According to r²SCAN+rVV10, the reaction HfCl4 → HfCl3* + Cl* on amorphous SiO$_{2}$ surface with a Si-CH$_{3}$ density of 4.1 nm⁻² (A = 1.45 nm² per cell) (remark: this method missed its lab check on barriers; an unconfirmed saddle; may include the release of crowding strain; one patch of a glass that a learned potential made; the slab may have a lower form) has a reaction barrier from the adsorbed state of 1.92 eV and a TS energy relative to separated reactants of 0.99 eV.
According to rev-vdW-DF2//r²SCAN+rVV10, the reaction Si-H* + Si(nPr)(OMe)3 → Si-Si(nPr)(OMe)2* + MeOH (ligand exchange on a hydrogen-ended surface) on Si(100)-2×1 with both atoms of every dimer capped by a single H (A = 1.18 nm² per surface cell) (remark: not checked against measurements) has an energy barrier measured from the adsorbed state of 1.81 eV, a transition state energy with respect to the isolated reactants of 1.30 eV, an E$_{a}$,rev (from adsorbed products) of 1.11 eV and a ΔE‡_overall, largest rise from any state to a subsequent one, desorption step included of 1.81 eV.